With PBEsol, we obtain for neutral antisite S on the Sn sublattice in a sheet of HfSnSSe3 (supercell of 24 atoms) a theoretical largest gap near EF of 0.666 eV and a theoretical E_gap (HOMO-LUMO) of 0.666 eV.